DFT (PBE) run on orthorhombic MgHgSeTe in #25 finished: atomic volume = 32 A^3/atom
DFT (PBE) run on PtPd2NiGe2 in P-4m2 finished: theoretical density = 11.26 g/cm3, average nearest-neighbor distance = 2.464 Å, cell length a = 3.742 Å, c = 6.443 Å, mean distance d_avg of the 8 nearest atoms from the Pt site = 2.569 Å
MACE-MPA-0 (machine-learned potential) run on PbGe in F-43m finished: atomic volume = 32 A^3/atom
MACE-MPA-0 (machine-learned potential) run on cubic Sn₄SeS₃ in #221 (remark: without LO-TO splitting) finished: highest-frequency Γ mode without LO–TO splitting = 99 1/cm
PET-OMat-S (machine-learned potential) run on alpha′-CoFe (remark: without LO-TO splitting) finished: highest-frequency Γ mode without LO–TO splitting = 240 1/cm
DFT (PBEsol) run on Hf2GeSiTe8 in Pmmm finished: atomic volume = 31 A^3/atom
revPBE run on Sr2HfGeO6 in Fm-3m finished: lowest zone-centre optic mode frequency (negative when imaginary) = -77.71 1/cm
r2SCAN meta-GGA run on trigonal Mg₃Cd₃SeTe₅ in #156 finished: atomic volume = 33 A^3/atom